Simulation summary

Task: estimate the LDA result for an isolated sheet of platinum diselenide (two stacked monolayers, same orientation, selenium above deeper-lying selenium).
Answer: electron affinity (EA) 4.82 eV

Task: estimate the HSE06 result for an isolated sheet of PtSSe (bilayer, one layer rotated by 180°, Se directly above Se) (remark: doubtful).
Answer: electron affinity (EA) 5.09 eV

Q: What does revPBE+D3(BJ)+SOC give for a sheet of Cd2AsI?
A: The electron affinity (EA) is 3.66 eV.

Q: What does revTPSS give for a sheet of MoSeTe (two layers, parallel, Se over Te) (remark: doubtful)?
A: The electron affinity (EA) is 3.44 eV.

Task: estimate the HSE03 result for an isolated sheet of CSSiSn (bilayer, one layer rotated by 180°, Sn directly above Sn) (remark: doubtful).
Answer: electron affinity (EA) 3.54 eV

Task: estimate the PBE+D3(BJ) result for a sheet of CdF2 (two layers, parallel, F over F).
Answer: electron affinity (EA) 5.23 eV

Task: estimate the LDA result for an isolated sheet of SSeW (parallel bilayer, S-on-W stacking) (remark: doubtful).
Answer: electron affinity (EA) 3.59 eV

Task: estimate the HSE06@PBE result for a sheet of PbSe (two layers, parallel, Pb over a hollow) (remark: doubtful).
Answer: electron affinity (EA) 5.64 eV